formula; symmetry; case; functional; result
C4H8CuN2O4; P21/c, #14; pressurized to 4 GPa; MN15; largest spin moment on one atom 0.686 μB
Ba2CoZnO2S2; P3m1, #156; in the Sr2CoZnO2S2 lattice; r2SCAN; "largest spin moment on one atom 2.454 μB; median energy of the optical transitions 6.796 eV"